According to DFT-HSE06, ordered SnS0.5Te0.5 (Pm, #6) has a computed band gap of 0.57 eV. At the PET-MAD-S 1.6 (machine-learned potential) level, omega-WB2 shows an energy of formation of -0.36 eV/atom. At the PBE+D3 level, a 2D sheet of Sb2SeTe2 (180°-twisted bilayer, Se-on-Te stacking) (remark: doubtful) shows an ionization energy of 4.20 eV. According to PBE+D3(BJ), a sheet of B2S2Te (two layers, parallel, S over a deeper S) has a density of states within about 0.2 eV of the Fermi level of 0.298 states/eV per atom and a binding energy of the two layers of 0.417 J/m². According to SevenNet-0 (machine-learned potential), ordered Si0.5Ge0.5 (I-4m2, #119) (3/3 superlattice) has a bulk modulus of 69 GPa. At the DFT (LDA) level, a 2D sheet of ScSbSe2Te (remark: doubtful) shows an electron affinity of 4.30 eV. According to MACE-MPA-0 (machine-learned potential), Zr3CN (R32, #155) has an elastic constant C44 of 88.39 GPa. According to r2SCAN+D3(BJ), a 2D sheet of GaS (2L, θ = 180°, S-over-hollow registry) has an ionization energy of 6.23 eV. At the DFT (LDA) level, a 2D sheet of VS2 (180°-twisted bilayer, S-on-V stacking) (remark: doubtful) shows a work function of 6.29 eV. At the DFT-PBE level, Mn2Ni2SeSTe2 (P3m1) (1 + 1 superlattice) (remark: doubtful) shows a density of 6.740 g/cm³, a mean distance to the nearest neighbour of 2.583 Å, a lattice constant a of 3.812 Å, a lattice constant c of 11.62 Å, a mean distance from Se to its 6 nearest neighbours of 2.596 Å and a mean distance from S to its 6 nearest neighbours of 2.553 Å. At the rev-vdW-DF2 level, a 2D sheet of WS2 (180°-twisted bilayer, S-on-W stacking) shows an electron affinity of 4.14 eV. According to rev-vdW-DF2, a sheet of GeSc2Se2Te2 (two layers, turned 180°, Se over Te) has a lattice constant a of 3.963 Å, a mean distance to the nearest neighbour of 2.721 Å, a height between the outermost atoms of 25.51 Å and a spacing of the two layers' centres of 14.67 Å.